Calculated properties

We ran r2SCAN on Ba2Pd4CuSn3 in P-4m2 and found that its ρλ product along the least favorable axis is 33.3 ×10⁻¹⁶ Ω m².
We ran r2SCAN on Ni8ZnGe2 in Immm and found that its ρλ product along the least favorable axis is 18.9 ×10⁻¹⁶ Ω m².
When Zr4CTe5 in C2/m is calculated with r2SCAN+rVV10, the ρλ product along the least favorable axis is 66.2 ×10⁻¹⁶ Ω m².
We ran r2SCAN on LaMgGa in Pnma and found that its ρλ product along the least favorable axis is 47.0 ×10⁻¹⁶ Ω m².
When TiMn2B4 in Immm is calculated with r2SCAN, the ρλ product along the least favorable axis is 19.5 ×10⁻¹⁶ Ω m² and the degree of spin polarization of the current is 13 %.
When Mg2NiSi in P63/mmc is calculated with r2SCAN, the ρλ product along the least favorable axis is 20.2 ×10⁻¹⁶ Ω m².
When La4Rh in I41/amd is calculated with r2SCAN, the ρλ product along the least favorable axis is 28.3 ×10⁻¹⁶ Ω m² and the degree of spin polarization of the current is 14 %.
When Zr2Rh5ZnB2 in P4/mbm is calculated with r2SCAN, the ρλ product along the least favorable axis is 136 ×10⁻¹⁶ Ω m².
When Zr3SnN2 in P63/mmc is calculated with r2SCAN, the ρλ product along the least favorable axis is 24.4 ×10⁻¹⁶ Ω m².
When Sr2Mg2In3 in Cmcm is calculated with r2SCAN, the ρλ product along the least favorable axis is 31.8 ×10⁻¹⁶ Ω m².
We ran r2SCAN on TbFe6Sn6 in Cmcm and found that its ρλ product along the least favorable axis is 41.7 ×10⁻¹⁶ Ω m².
We ran r2SCAN on Zr6Cu5Al in Immm and found that its ρλ product along the least favorable axis is 25.0 ×10⁻¹⁶ Ω m² and its degree of spin polarization of the current is -24 %.